Computed values

At the rev-vdW-DF2 level, a 6-atom Sn cluster on β-Si3N4(10-10) with 4.5 NH2 and 4.5 NH per nm² (unreacted with the surface) (remark: the same calculation in r2SCAN+rVV10 missed its lab check; the flat form isn't level) shows an E(heaped or upright) − E(flat-lying) of -1.31 eV. At the HSE level, a C substitutional on N paired with a Mg substitutional on Al (C<sub>N</sub>–Mg<sub>Al</sub>) in 2H-aluminium nitride (most stable configuration of each charge state) (remark: not checked against measurements) shows a lowest principal value of the elastic dipole tensor for q = -1, E<sub>F</sub> = E<sub>VBM</sub> (positive = expansive) of 0.7 eV, an intermediate principal value of the elastic dipole tensor (positive = expansive) for charge state -1, Fermi level at the VBM of 18.1 eV and a maximum principal elastic dipole, charge -1, E<sub>F</sub> − E<sub>VBM</sub> = 0 (positive for expansion) of 18.1 eV.